orthorhombic HfMoO$_5$ (space group Amm2), at 2 GPa; r²SCAN; a-axis lattice constant 3.814 Å; lattice constant b 3.827 Å; cell length c 13.28 Å; crystallographic density D$_x$ 6.074 g/cc; average nearest-neighbor distance 1.894 Å
monoclinic In$_5$Ga$_3$P$_4$As$_4$ (space group Cm), +1.5% biaxial strain in the (010) plane; HSE06; cell volume per atom 25.5 Å3/atom